Simulation summary

AM05 gives Ga_Ni in ilmenite-type nickel titanate (1 in 8) (remark: doubtful: it includes the strain energy of another functional's geometry) a substitution energy of -2.48 eV.

r2SCAN gives Vac_N^× (next to 6 Mo) in Mo3N4V (P-3m1) (32-atom cell) a density of states within about 0.4 eV of the Fermi level of 0.423 states/eV per atom.

revPBE predicts that a sheet of Ge3H (with Br for the outermost H) (remark: doubtful: the gap is so narrow that the bands may be crossed or inverted) has a calculated band gap of 0.10 eV.

MACE-MPA-0+D3(BJ) (machine-learned potential) predicts that a two-dimensional crystal of Bi2S3Sb2Te3 has a highest zone-centre vibration of the computed cell of 252.6 cm⁻¹.

PBE gives the (11-20) surface of trigonal lithium niobate (7.7 Å film) an electron affinity of 4.36 eV. In the lab, LiNbO3 (R3c) shows an electron affinity of 1.5 eV.

PBE gives the (010) surface of Nb2AsP (Imm2) (3.4 Å film) (remark: doubtful: it includes the strain energy of another functional's geometry) a surface energy of 1.81 J/m2.

PBEsol gives V_Se^× (site 2 of 2) in Cd2SSe (P-4m2) (24-atom cell, from the pure elements) (remark: doubtful) a formation energy of 2.48 eV.

PBE predicts that a neutral In vacancy (site 3 of 3) in In3Ga2AlAs6 (P3m1) (36-atom cell) (remark: doubtful) has a net spin moment of the cell of 0.000 μB and a largest spin moment on one atom of 0.000 μB.